{"compound": "Ga-Zn-O in the amorphous phase (Ga:Zn at. ratio 5:1)", "system": "O atom (bonded to 3 Ga; 3.99 Å from the defect) at interstitial H (charge -1; as a hydroxyl; nearest metals Ga at 2.3 Å, Ga at 2.3 Å, Zn at 3.0 Å, Ga at 3.0 Å and Ga at 3.1 Å)", "method": "r2SCAN", "remark": "not checked against measurements; a learned potential made the glass; the structure isn't a minimum in HSE06; metals trap two of the electrons; without the cell's charged background, about 0.2 eV higher per unit of positive charge; with the core hole its sign may differ", "initial-state contribution to the O 1s binding energy shift from the average over O atoms in the defect-free film [eV]": 0.15, "change in the atom's initial-state O 1s binding energy on introducing the defect [eV]": -0.06}
{"compound": "amorphous Ga-Zn oxide (Ga:Zn = 1:1)", "system": "O atom (of a hydroxyl; neighbours Ga at 1.95 Å (which has 5 O), Zn at 2.07 Å (5 O); H at 0.976 Å; 0.98 Å from the defect) at an O vacancy holding two H (charge +2; as one H on metal and a hydroxyl; the missing O was bonded to 2 Ga and 1 Zn; nearest metals Ga at 1.5 Å, Zn at 2.4 Å, Ga at 2.5 Å, Zn at 3.1 Å and Zn at 3.3 Å)", "method": "r2SCAN", "remark": "not checked against measurements; a learned potential made the glass; without the cell's charged background, about 0.2 eV higher per unit of positive charge; with the core hole its sign may differ", "initial-state contribution to the O 1s binding energy shift from the average over O atoms in the defect-free film [eV]": 0.52, "change in the atom's initial-state O 1s binding energy on introducing the defect [eV]": 1.21}
{"compound": "InGaZnO₄ (amorphous)", "system": "O atom (bonded to 1 Ga and 2 Zn; to 1 In, 1 Ga and 1 Zn without the defect; 2.12 Å from the defect) at an O vacancy (charge +2; the missing O was bonded to 1 In and 2 Zn; nearest metals Zn at 2.0 Å, In at 2.2 Å, Zn at 2.4 Å, Ga at 2.7 Å and Ga at 2.7 Å)", "method": "r2SCAN", "remark": "not checked against measurements; a learned potential made the glass; without the cell's charged background, about 0.2 eV higher per unit of positive charge; with the core hole its sign may differ", "initial-state contribution to the O 1s binding energy shift from the average over O atoms in the defect-free film [eV]": -0.11, "change in the atom's initial-state O 1s binding energy on introducing the defect [eV]": -0.13}
{"compound": "a-InGaZnO (In:Ga:Zn = 2:1:1)", "system": "O atom (bonded to 2 In, 1 Ga and 1 Zn; 2.54 Å from the defect) at an O vacancy (charge 0; the missing O was bonded to 1 In and 2 Ga; nearest metals In at 1.6 Å, Ga at 1.7 Å, Ga at 2.2 Å, Zn at 3.4 Å and Zn at 3.5 Å)", "method": "r2SCAN", "remark": "not checked against measurements; a learned potential made the glass; with the core hole its sign may differ", "initial-state contribution to the O 1s binding energy shift from the average over O atoms in the defect-free film [eV]": 0.17, "change in the atom's initial-state O 1s binding energy on introducing the defect [eV]": 0.09}
{"compound": "a-InGaZnO (In:Ga:Zn = 1:1:4)", "system": "O atom (neighbours Zn at 1.89 Å (which has 4 O), Zn at 1.94 Å (4 O), Zn at 1.95 Å (4 O)), defect-free, quenched sample 6", "method": "r2SCAN", "remark": "not checked against measurements; a learned potential made the glass", "initial-state contribution to the O 1s binding energy shift from the average over O atoms in the defect-free film [eV]": -0.46}
{"compound": "a-InGaZnO (In:Ga:Zn = 2:3:1)", "system": "O atom (bonded to 1 Ga and 3 Zn; 3.75 Å from the defect) at an O vacancy (charge 0; the missing O was bonded to 3 In; nearest metals In at 1.8 Å, In at 2.0 Å, In at 2.5 Å, Zn at 3.4 Å and Ga at 3.5 Å)", "method": "r2SCAN", "remark": "not checked against measurements; a learned potential made the glass; with the core hole its sign may differ", "initial-state contribution to the O 1s binding energy shift from the average over O atoms in the defect-free film [eV]": 0.52, "change in the atom's initial-state O 1s binding energy on introducing the defect [eV]": 0.08}
{"compound": "amorphous In-Ga-Zn oxide (In:Ga:Zn = 3:1:1)", "system": "O atom (bonded to 1 In and 2 Ga; to 2 In and 2 Ga without the defect; 3.22 Å from the defect) at an O vacancy with one H 2.7 Å away (charge -1; as H on metal; the missing O was bonded to 2 In and 1 Ga; the metals nearest to the vacant site are In at 1.5 Å, Ga at 1.7 Å, In at 2.9 Å, Zn at 3.2 Å and In at 3.3 Å)", "method": "r2SCAN", "remark": "not checked against measurements; a learned potential made the glass; metals trap two of the electrons, and in HSE06 such forms are almost never as stable as charge +1; includes a lasting rearrangement of the glass; without the cell's charged background, about 0.2 eV higher per unit of positive charge; with the core hole its sign may differ", "initial-state contribution to the O 1s binding energy shift from the average over O atoms in the defect-free film [eV]": 0.49, "change in the atom's initial-state O 1s binding energy on introducing the defect [eV]": -0.12}
{"compound": "amorphous In-Ga-Zn oxide (In:Ga:Zn = 10:1:1)", "system": "O atom (bonded to 2 In and 1 Ga; 2.79 Å from the defect) at interstitial H (charge -1; as H on metal; nearest metals In at 1.7 Å, In at 2.0 Å, In at 3.1 Å, In at 3.5 Å and Ga at 3.7 Å)", "method": "r2SCAN", "remark": "not checked against measurements; a learned potential made the glass; usually not the lowest form at this charge; without the cell's charged background, about 0.2 eV higher per unit of positive charge; with the core hole its sign may differ", "initial-state contribution to the O 1s binding energy shift from the average over O atoms in the defect-free film [eV]": -0.52, "change in the atom's initial-state O 1s binding energy on introducing the defect [eV]": -0.37}